Computed values

the reaction Co(CO)2(NO)* → Co(CO)2* + NO* on Co/Si-terminated CoSi(100); r2SCAN+rVV10//rev-vdW-DF2 (remark: the same calculation in rev-vdW-DF2 missed its lab check; no saddle was found on the path; the slab's lower magnetic state isn't used); energy of the proposed path's top above the adsorbed reactant: 0.23 eV
breakup of surface-bound SiH2Cl into an adsorbed SiHCl fragment and one hydrogen adatom on the scandium/silicon-terminated (010) face of ScSi (c the shortest axis, b the longest); optB88-vdW//rev-vdW-DF2 (remark: the same calculation in rev-vdW-DF2 missed its lab check; no saddle, as the path falls straight to the products; the top lies below the separated reactants or products); energy of the proposed path's top above the adsorbed reactant: 0.15 eV
MoO2Cl2* → MoO2Cl* + Cl* on Mo(110) already carrying 10.7 × 10¹⁴ O adatoms/cm², 1.12 nm² cell; rev-vdW-DF2 (remark: this method missed its lab check on clean surfaces' barriers; the layer rearranges into a higher form than its reference, and a lower one may exist; an adsorbed state may be short-lived; it may split as it lands; the layer has a lower arrangement that the search missed; the barrier may be far too high, as the path may not begin at the reactant's lowest pose; no saddle was found on the path); energy of the proposed path's top above the adsorbed reactant: 0.83 eV
reaction Sc(Me-amd)(Cp)* → Sc(Cp)* + Me-amd* on Al/Sc-terminated Al3Sc(111), Me-amd: N,N'-dimethylacetamidinate; optB88-vdW//rev-vdW-DF2 (remark: the same calculation in rev-vdW-DF2 missed its lab check; no saddle, and the path may rise further); energy of the proposed path's top above the adsorbed reactant: 0.64 eV
the reaction Ti(NH2)I3* → Ti(NH2)I2* + I* on N/Ti-terminated TiN(100); rev-vdW-DF2 (remark: this method missed its lab check; no saddle was found on the path); energy of the proposed path's top above the adsorbed reactant: 0.68 eV
the reaction Al(Me-amd)(CH3)2* → Al(Me-amd)(CH3)* + CH3* on Al-terminated θ-CuAl2(001), Me-amd: N,N'-dimethylacetamidinate; RPBE//rev-vdW-DF2 (remark: no saddle, as the path falls straight to the products); energy of the proposed path's top above the adsorbed reactant: 0.46 eV; energy of the proposed path's top relative to the gas-phase reactant: 0.46 eV
SiH3OC(CH3)(CHC(CH3)(O))* → SiH3* + acac* on Rh(111), acac: acetylacetonate; rev-vdW-DF2 (remark: this method missed its lab check; a lower, chelated state may have been missed; the barrier may be far too high, as the path may not begin at the reactant's lowest pose; it probably has a faster way to split; no saddle was found on the path; a reactant or product has no intact minimum; further bonds break past the saddle); energy of the proposed path's top above the adsorbed reactant: 0.94 eV
reaction Al(C2H5)2(EtCp)* → Al(C2H5)2* + (EtCp)* on Al-terminated RuAl(100); r2SCAN+rVV10//rev-vdW-DF2 (remark: the same calculation in rev-vdW-DF2 missed its lab check; no saddle, and the path may rise further); energy of the proposed path's top above the adsorbed reactant: 0.16 eV; energy of the proposed path's top relative to the gas-phase reactant: -1.56 eV
elementary step I2_ads → 2 I_ads at the Si-terminated NiSi2(111) surface; optB88-vdW//rev-vdW-DF2 (remark: the same calculation in rev-vdW-DF2 missed its lab check; no saddle was found on the path; the top lies below the separated reactants or products); energy of the proposed path's top above the adsorbed reactant: -0.03 eV; energy of the proposed path's top relative to the gas-phase reactant: -1.02 eV
fragmentation of surface-bound Al(CH3CH(CH2)CH3)2Cl into the adsorbates Al(CH3CH(CH2)CH3)Cl and CH3CH(CH2)CH3 on γ-TiAl(110) terminated by aluminum; RPBE//rev-vdW-DF2 (remark: no saddle, as the path falls straight to the products; the top lies below the separated reactants or products); energy of the proposed path's top above the adsorbed reactant: -0.18 eV; energy of the proposed path's top relative to the gas-phase reactant: -0.28 eV
cleavage of iodine from surface-bound WOI2, with WOI and I both staying adsorbed, on tetragonal WSi2(112) terminated by silicon; r2SCAN+rVV10//rev-vdW-DF2 (remark: the same calculation in rev-vdW-DF2 missed its lab check; the surface itself rearranges; no saddle, as the path falls straight to the products; the top lies below the separated reactants or products); energy of the proposed path's top above the adsorbed reactant: -0.19 eV
the reaction Al(CH3CH(CH2)CH3)Cl2* → Al(CH3CH(CH2)CH3)Cl* + Cl* on Al/Rh-terminated RhAl(110); rev-vdW-DF2 (remark: this method missed its lab check; no saddle was found on the path); energy of the proposed path's top above the adsorbed reactant: 0.09 eV; energy of the proposed path's top relative to the gas-phase reactant: -1.96 eV
reaction Al(CH3CH(CH2)CH3)(CH2CHCH2)* → Al(CH3CH(CH2)CH3)* + CH2CHCH2* on Al/Ni-terminated NiAl(110); RPBE//rev-vdW-DF2 (remark: no saddle was found on the path); energy of the proposed path's top above the adsorbed reactant: 0.38 eV
Si3H8* dissociation to SiH3SiHSiH3* + H* on Si-terminated IrSi(011) (cell axes ordered b < a < c); RPBE//rev-vdW-DF2 (remark: it probably has a faster way to split; no saddle was found on the path; the reactant is unbound in this method, so this means little; the top lies below the separated reactants or products); energy of the proposed path's top above the adsorbed reactant: -0.04 eV
elementary step SiO* + * → O* + Si* on Ru(0001) with 15.7 Si/nm² pre-adsorbed, 1.02 nm² cell; rev-vdW-DF2 (remark: this method missed its lab check on clean surfaces' barriers; the layer is metastable; a lower path, on which other bonds change too, may exist; no saddle was found on the path); energy of the proposed path's top above the adsorbed reactant: 0.88 eV; energy of the proposed path's top above the separately adsorbed products: 0.60 eV; energy of the proposed path's top relative to the gas-phase reactant: -1.82 eV; energy of the proposed path's top less that on the clean surface, both relative to the gas: 0.39 eV
fragmentation Ta(HBr)(NH2)Br3(a) → Ta(NH2)Br3(a) + HBr(a) on (10-11)-oriented ε-TaN with nitrogen termination; rev-vdW-DF2 (remark: this method missed its lab check; no saddle was found on the path); energy of the proposed path's top above the adsorbed reactant: 0.06 eV